- selenium (Se) [R3̄m, rhombohedral], external pressure of 4 GPa: rev-vdW-DF2 calculated band gap 0.0 eV; vs experiment: Se (P3121) at ambient pressure: band gap = 1.74 eV
- Al2TaNbO8 [Cm]: HSE06@PBE calculated band gap 5.7 eV